Calculated properties

HSE06 predicts that MgCdSi2As4 (space group I-4) (remark: doubtful: it includes the strain energy of another functional's geometry) has a ΔE_mix vs. I-42d MgSiAs2 and I-42d CdSiAs2 of -2.272 meV/atom.